First-principles data

We ran r2SCAN+rVV10 on a Br atom (bonded to O and Zr of the surface) of reacted Br2 (split into Br (on Zr) and Br (on O and Zr)) on pristine monoclinic ZrO₂(1̄11) (coverage 0.75 per nm²) (remark: other products may be lower) and found that its Br–O bond length to the surface is 1.85 Å, its Br–Zr bond length to the surface is 3.03 Å and its height above the topmost non-hydrogen atom of the adsorbate-free surface is 1.1 Å.